According to PBE+D3(BJ), an atomically thin sheet of orthorhombic Sb$_{2}$Se$_{3}$ [#62] (N = 2 layers) has a hole conductivity effective mass (directional harmonic mean) of 0.801 mₑ. According to DFT-PBE, the (11$\bar{2}$0) surface of WC-type MoP (11.2 Å slab) has a workfunction of 4.5 eV. At the revPBE level, the (001) surface of B1 HK (22.4 Å slab) (remark: doubtful: the cell, or its vacuum, may be too small for this result) shows a conduction band minimum below the vacuum level of 0.8 eV. According to DFT-r2SCAN, the (010) surface of orthorhombic NiPtSi$_{2}$ [#26] (17.6 Å slab) (remark: doubtful: it includes the strain energy of another functional's geometry) has a surface energy γ of 2.2 J/m². At the DFT-PBEsol level, the (010) surface of monoclinic ordered In$_{0.5}$Ga$_{0.5}$As [#8] (6.2 Å slab) shows a conduction band minimum below the vacuum level of 4.7 eV. According to EAM (force field), orthorhombic AuCoCuPt [#25] (remark: without LO-TO splitting) has a highest phonon wavenumber at q = 0 (without LO–TO splitting) of 226 cm⁻¹. According to DFT-PBE, the neutral point defect V$_{\mathrm{O}}$ (next to 1 Cd and 3 Mn) in hexagonal Cd$_{2}$Mn$_{3}$O$_{8}$ [#186] (26-atom supercell, referenced to the pure elements) has a formation energy of 3.7 eV. According to SCAN, the (110) surface of rock-salt NY (8.7 Å slab) has a conduction band minimum below the vacuum level of 2.5 eV. According to PBE0@PBE, the (110) surface of chalcopyrite AgGaS2 [I-42d] (10.0 Å film) has a calculated minimum direct band gap of 3.592 eV. In experiments on bulk AgGaS2 (I-42d), the band gap is 2.62 eV (298 K). At the HSE06@PBE level, the (11$\bar{2}$0) surface of rhombohedral BaFNSr [#160] (7.7 Å slab) shows a calculated minimum direct band gap of 1.536 eV. At the DFT-PBEsol level, the neutral point defect V$_{\mathrm{Ge}}$ (site 2 of 5) in tetragonal ordered Ge$_{0.8}$Si$_{0.2}$ [#119] (Si-rich limit, 50-atom supercell) shows a formation energy of 2.9 eV. According to r2SCAN+rVV10, V substituting for W in WNb2 [P-3m1] (under +1% of biaxial strain in the (0001) plane ({111} on the underlying cubic axes), 1 in 9) has an average DOS within approximately ±0.4 eV of the Fermi level of 0.913 states/eV per atom. At the DFT-r2SCAN level, the (001) surface of In2WO6 [P42/mnm] (4.8 Å film) shows a surface energy γ of 1.6 J/m². At the PET-MAD-S 1.6 (machine-learned potential) level, the point defect In$_{\mathrm{Pb}}$ (site 1 of 5) in rhombohedral ordered PbS$_{0.6}$Se$_{0.2}$Te$_{0.2}$ [#160] (site fraction 1/20) shows an energy of substitution of 0.5 eV. At the DFT-PBE level, tetragonal ordered BaHf$_{0.5}$Zr$_{0.5}$O$_{3}$ [#123] shows a cell parameter a of 4.217 Å, a length of lattice vector c of 8.434 Å, a theoretical density of 7.091 g cm⁻³, a mean nearest-neighbor separation of 2.280 Å and an average bond length from Zr to its 6 closest atoms of 2.111 Å. According to r2SCAN+rVV10, orthorhombic ordered Na$_{0.5}$Li$_{0.5}$AlSe$_{2}$ [#20] (remark: doubtful: it includes the strain energy of another functional's geometry) has a formation enthalpy of -1.2 eV atom⁻¹. At the DFT-PBE level, a Bi-for-Ge substitution (Bi(Ge)) in ScTaGe2Te2 [P4mm, #99] (1 in every 8 substituted) (remark: doubtful: it includes the strain energy of another functional's geometry) shows an energy of substitution of 1.1 eV. At the DFT-r2SCAN level, the (11$\bar{2}$0) surface of rhombohedral CNTaTi [#160] (7.7 Å slab) shows a calculated E$_{gap}$ of 0.0 eV. At the DFT (LDA) level, tetragonal Al$_{4}$Ni [#87] shows an average DOS within approximately ±0.2 eV of the Fermi level of 0.404 states/eV per atom. At the WC level, zinc-blende SiGe [F-43m] shows an average volume per atom of 22 Å^3/atom. At the DFT-PBEsol level, the (100) surface of tetragonal AgAs$_{2}$NiSr [#119] (8.5 Å slab) shows a workfunction of 3.9 eV. According to DFT-r2SCAN, orthorhombic ordered GaP$_{0.4}$As$_{0.4}$Sb$_{0.2}$ [#44] (remark: doubtful: it includes the strain energy of another functional's geometry) has a formation enthalpy of -0.4 eV atom⁻¹. At the DFT-PBEsol level, tetragonal As$_{2}$CuNiSr [#119] shows an average volume per atom of 18 Å^3/atom. At the DFT-PBE level, the (110) surface of rock-salt BrNa (4.2 Å slab) shows an ionization potential (IP) of 6.2 eV. According to PW91, a neutral K vacancy in KZnLaH6 [P3m1] (54-atom cell) has a calculated largest eigenvalue gap in the neighborhood of the Fermi level of 1.566 eV and a calculated gap between the highest occupied and lowest unoccupied levels of 0.000 eV. At the PET-OMAD-S+D3(BJ) (machine-learned potential) level, CsRbPdBr5Cl [Imm2] shows a formation enthalpy of -1.3 eV atom⁻¹. At the DFT-PBE level, the (11$\bar{2}$0) surface of CuPt-ordered GaP$_{0.5}$As$_{0.5}$ (4.0 Å slab) shows a mean nearest-neighbor separation of 2.356 Å, an extent of the slab's atomic coordinates along the surface normal of 2.871 Å and a closest atom–atom distance of 2.309 Å. According to DFT-PBE, the point defect Ta$_{\mathrm{W}}$ (next to 3 Se and 3 Te) in trigonal ordered WSe$_{0.5}$Te$_{1.5}$ [#156] (25% Ta-doped) (remark: doubtful) has a total spin magnetic moment of the cell of 0.188 Bohr magnetons and a maximum local spin moment of 0.068 Bohr magnetons. According to DFT (LDA), an atomically thin sheet of Ge$_{3}$H has a conduction band minimum below the vacuum level of 4.1 eV. At the DFT-r2SCAN level, the point defect Pb$_{\mathrm{Al}}$ (next to 2 N) in orthorhombic Al$_{2}$In$_{2}$N$_{3}$P [#25] (site fraction 1/8) (remark: doubtful: it includes the strain energy of another functional's geometry) shows an energy of substitution of 3.2 eV. According to DFT-PBEsol, the (11$\bar{2}$0) surface of rhombohedral ordered LiTa$_{0.5}$Nb$_{0.5}$O$_{3}$ [#148] (5.2 Å slab) (remark: doubtful: the cells may differ in a second way, such as a distortion that only some of them made, so their differences needn't come from the stated change) has a conduction band minimum below the vacuum level of 3.0 eV. According to optB86b-vdW, Pd2Co3NiO6 [C2/m] (remark: doubtful: it includes the strain energy of another functional's geometry) has a formation enthalpy of -1.0 eV atom⁻¹.